r2SCAN+D3(BJ) run on S7 Se1 Ti2 Zr2 in Cm, No. 8 (remark: doubtful) finished: electron effective mass = 0.66 electron masses
hybrid DFT (HSE06) run on Al3 Ga1 La3 in P-1, No. 2, Ba substitutional on La (BaLa) (14-fold site), 1 of 12 replaced (remark: doubtful: the cells may differ in a second way, such as a distortion that only some of them made, so their differences needn't come from the stated change) finished: density of states within about 0.4 eV of the Fermi level = 0.618 states/eV per atom
GAM run on Nb1 O8 Sc2 V1 in Amm2, No. 38 finished: onset of strong absorption (10 per μm) = 3.564 eV, reflectance at 589 nm = 15.77 %, refractive index at 589 nm = 2.318, extinction coefficient at 589 nm = 0.000, refractive index at 193 nm = 2.115, extinction coefficient at 193 nm = 1.332
HSE12s run on C4 Ta7 W1 in Pm, No. 6 finished: density of states within about 0.4 eV of the Fermi level = 0.265 states/eV per atom